DFT results

crystal & space group & case & functional & remark & highest-frequency Γ mode without LO–TO splitting [cm^-1] \\
\hline
CsKCl2 & R-3m & at p = 2 GPa & GGA-PBEsol & without LO-TO splitting & 163 \\
ZrHfO4 & I-4m2 & (001) in-plane biaxial strain of +3%, no out-of-plane cell relaxation & GGA-PBEsol & without LO-TO splitting & 549 \\
Ge5HfN8 & I-4 & - & SevenNet-l3i5+D3(BJ) (machine-learned potential) & without LO-TO splitting & 856 \\
calcium hafnate (CaHfO3) & Pm-3m & constrained to the SrHfO3 lattice & GGA-PBE & without LO-TO splitting & 573 \\